First-principles data

Task: estimate the r2SCAN+rVV10 result for the reaction W-O + HF → W-F + H-O of one molecule with one W-O bond in amorphous-phase WO3 (at a single W–O bond (length 1.76 Å) picked for a low-lying product, the W attacked having 5 O bonded and the O leaving having 2 W, angled 126° to the bond, product structure) (remark: a learned potential made the glass; its cells are open ones, with large voids; the molecule falls apart with no barrier).
Answer: W–O distance (attacked atom to leaving atom) 2.26 Å, W–F distance (attacked atom to the molecule's F) 1.89 Å, distance between the attacking molecule's fluorine and the transferring hydrogen 2.30 Å and distance between the leaving O and the transferred H 0.97 Å